* TaTi2C2Si (P3m1, #156): LDA mean density of states in a window of roughly ±0.4 eV centred on EF 0.330 states/eV per atom
* WMo3S8 (P-6m2, #187), Br_S center (site 4 of 4), site fraction 1/24: PBE calculated energy gap between occupied and unoccupied states 0.000 eV
* SiGe (Pnma), (001) surface, 6.8 Å film, hydrogen-capped: HSEsol calculated bandgap 1.5 eV; vs observed: Si0.5Ge0.5 (alloy, amorphous): optical gap 1.43 eV (film, hydrogenated a-Si,Ge:H, about 50 at.% Ge, magnetron sputtered, Tauc plot)
* alpha-quartz GeO2 (P3121, #152), Ga_Ge center, 16.7% Ga substitution: r2SCAN+D3(BJ) net μ_spin per cell 1 Bohr magnetons, maximum local spin moment 0.287 Bohr magnetons
* Cu3Al2, (001)-oriented film, parent-cubic {210} orientation, thickness of about 8 Å, with replacement of the outermost aluminum by indium: PBE work function Φ 4.2 eV
* Ta4N5 (I4/m, #87): PBEsol mean density of states in a window of roughly ±0.2 eV centred on EF 0.171 states/eV per atom
* Mg4SeTe3 (010) (Cm, #8), t_film = 6.8 Å: LDA VBM depth below vacuum 5.9 eV
* NbMo2CN2 (P3m1, #156), neutral V_Mo center (next to 6 N), 24-atom supercell, referenced to the pure elements: LDA (remark: doubtful: it includes the strain energy of another functional's geometry) ΔEf 2.7 eV
* CsI3 (001) (Pnma, #62), t_film = 15.7 Å: PBE+D3(BJ) VBM depth below vacuum 6.1 eV
* rock-salt ZnO (001), t_film = 12.8 Å: PBEsol VBM depth below vacuum 5.2 eV; vs observed: ZnO (P63mc): ionisation energy 7.82 eV (photothreshold)
* TiH2, (111)-oriented film, around 8 Å in thickness: r2SCAN mean density of states in a window of roughly ±0.2 eV centred on EF 0.640 states/eV per atom
* RuNiSi4 (P4/mmm, #123): r2SCAN mean density of states in a window of roughly ±0.2 eV centred on EF 0.345 states/eV per atom